DFT results

| crystal | space group | case | theory | remark | result | lab value |
|---|---|---|---|---|---|---|
| Ga12Al11ReN24 | R3 | - | r2SCAN | - | net magnetic moment μ 0.0 Bohr magnetons per atom | - |
| HgSn15S16 | Cmc21 | interstitial hydrogen atom | r2SCAN+rVV10, against HSE06's band edges | - | depth of the donor charge transition level from the CBM 0.93 eV; energy of the defect's acceptor level (E_VBM = 0) 0.36 eV; deepest defect transition level, from the nearer of the VBM and CBM 0.36 eV; H⁺ interstitial formation energy at the valence band edge 0.63 eV | - |
| Hf2Pd5Au | P4/mmm | - | r2SCAN | - | net magnetic moment μ 0.0 Bohr magnetons per atom | - |
| MgZn2BeTe4 | I-42m | - | r2SCAN+rVV10 | - | G-modulus 24 GPa; E 62 GPa | - |
| W3AlSi | P4/nmm | - | r2SCAN | - | volume 15 Å³/atom | - |
| Y2Co3NiGe4 | P-4m2 | (001) surface, slab: large | RPBE | - | RPBE adsorption energy of H -0.12 eV; RPBE adsorption energy of N -0.23 eV; DFT-RPBE ΔΔE_ads(H − N) 0.10 eV | - |
| Fe4GeAs3Te4 | P1 | - | r2SCAN | - | largest local moment 0.93 μ_B; saturation magnetisation μ_0M_s 0.05 T; absolute DOS spin polarization at EF 1 %; magnetic energy difference ΔE = E_other − EFM (lowest-energy other order) -28 meV per magnetic atom | - |
| Ac3Pb4 | Cmcm | - | r2SCAN+rVV10 | - | net magnetic moment μ 0.0 Bohr magnetons per atom | - |
| Cd2Al2O5 | Cc | gap: HSE06, wavelength: 589, thickness: 500 | r2SCAN with independent particles and HSE06's gap, at 589 nm | - | sub-direct-gap refractive index n(589 nm) 1.93; birefringence Δn at 589 nm for a photon energy below the direct gap 0.006 | - |
| Gd8AgGa7O24 | P-1 | (01-1) surface | r2SCAN | - | surface energy σ 1.3 J/m² | - |
| Mg4NiO5 | Fdd2 | - | r2SCAN+U | the magnetic order is undecided | largest local moment 1.67 μ_B; magnetic energy difference ΔE = E_other − EFM (lowest-energy other order) -1 meV per magnetic atom | - |
| Cs5H4 | P-3m1 | - | r2SCAN | - | mass per unit volume 3.16 g/cc; formation energy with respect to competing phases 40 meV/atom; cohesive energy 1.61 eV/atom; density of states at the Fermi level 0.14 per eV per atom | - |
| SbO(AsO4) | P212121 | - | r2SCAN+D4 | - | compression modulus 66 GPa | - |
| KZr30Ge6Si2N10Te4 | P2/m | - | r2SCAN | - | formation energy -1.3 eV/atom | - |
| Ba3Ni2PtO9 | P63/mmc | - | r2SCAN+U | - | mass per unit volume 6.91 g/cc; formation energy with respect to competing phases 10 meV/atom | - |
| PaTaC2 | Pnma | (112) surface | r2SCAN | - | surface energy σ 2.5 J/m² | - |
| Zn2Al2Te5 | C2 | - | a search for surface states (r2SCAN+rVV10) | may differ on a face or cut of like energy | calculated total in-gap energy width of surface states 0.01 eV; calculated extent of occupied surface states into the band gap 0.01 eV; calculated energy depth to which empty surface states extend into the bandgap 0.01 eV | - |
| vanadia (V2O5) | Fdd2 | - | PBEsol | - | mass per unit volume 2.06 g/cc; formation energy with respect to competing phases 34 meV/atom | V2O5 (Pmmn): density 3.36 g/cm³ (293 K) |
| OsGa2 | Fddd | - | HSE06 | - | calculated smallest direct gap 1.58 eV; calculated fundamental gap including spin–orbit effects 1.20 eV; mass per unit volume 12.94 g/cc; formation energy with respect to competing phases 55 meV/atom | - |
| CuBe2GaSe4 | I-42m | - | r2SCAN | - | net magnetic moment μ 0.0 Bohr magnetons per atom | - |
| HgInS2 | R-3m | - | r2SCAN | - | net magnetic moment μ 0.0 Bohr magnetons per atom | - |
| GeMoO5 | P4/n | - | r2SCAN+U+rVV10 | - | volume 12 Å³/atom | - |
| Ac2MgHfTe6 | P21/c | - | r2SCAN+rVV10 | - | formation energy -1.4 eV/atom | - |
| Bi3Ge5BPoO18 | P1 | - | r2SCANh | - | calculated smallest direct gap 4.35 eV; mass per unit volume 6.30 g/cc; formation energy with respect to competing phases 42 meV/atom | - |